compound & space group & case & theory & result \\
\hline
tin(II) methylphosphonate & P2$_1$/c, No. 14 & - & r²SCAN+rVV10 & average on-site force constant of Sn 184 N/m; average on-site force constant of H 219 N/m; average on-site force constant of C 775 N/m; average on-site force constant of P 931 N/m; average on-site force constant of O 321 N/m \\
rock-salt zirconium carbide & - & - & r2SCAN & temperature coefficient of resistivity at room temperature 0.50 % per K; electrical resistivity at 77 K 0.92 uOhm cm; current-weighted average electron MFP ⟨ℓ⟩ at room temperature 21 nm; Drude scattering time τ at room temperature 26 fs; κ$_e$ (Wiedemann–Franz, 300 K) 40 W/m·K; intraband plasma frequency Ω$_p$ 3.2 eV \\
CdAlSbSe & R3m & - & r²SCAN and r²SCAN+rVV10 & ε(0) 10.8 \\
Zn$_3$TeS$_2$ & Cc, No. 9 & - & r2SCAN & optical permittivity ε$_{opt}$ 6.35; vibrational part of the static dielectric constant 3.27; real part of the refractive index 2.52; birefringence 0.017; sub-gap reflectivity R 0.186; electronic polarisability 20.4 Å³ per formula unit \\
Mg$_4$NiO$_5$ & C2/m, No. 12 & - & r²SCAN+U & F$_{vib}$ including zero-point energy at 50 K 72 meV atom⁻¹; F$_{vib}$ including zero-point energy at 100 K 72 meV atom⁻¹; F$_{vib}$ including zero-point energy at 200 K 67 meV atom⁻¹; F$_{vib}$ including zero-point energy at 298 K 55 meV atom⁻¹; F$_{vib}$ including zero-point energy at 600 K -15 meV atom⁻¹; F$_{vib}$ including zero-point energy at 1000 K -163 meV atom⁻¹ \\
BaAl$_2$O(BO$_3$)$_2$ & R32, No. 155 & - & r2SCAN & highest lattice vibrational frequency 1407 cm⁻¹; highest LO phonon frequency at Γ 1407 cm⁻¹; average phonon wavenumber 531 cm⁻¹; Debye temperature from the mean phonon frequency 1018 K; largest gap in the phonon spectrum 285 cm⁻¹; vibrational zero-point energy 98.7 meV atom⁻¹ \\
Ca2Zn2As3 & C2/m & - & r2SCAN & average on-site force constant of Ca 70 N/m; average on-site force constant of Zn 79 N/m; average on-site force constant of As 115 N/m \\
příbramite (copper antimony diselenide) & Pnma, No. 62 & electrons in the conduction band & HSE06+SOC & thermoelectric power (TEP) at 600 K with doping of 1e+18 per cubic centimetre -674 μV/K; thermoelectric power (TEP) at 600 K with doping of 1e+19 per cubic centimetre -476 μV/K; thermoelectric power (TEP) at 600 K with doping of 1e+20 per cubic centimetre -283 μV/K; thermoelectric power (TEP) at 600 K with doping of 1e+21 per cubic centimetre -110 μV/K \\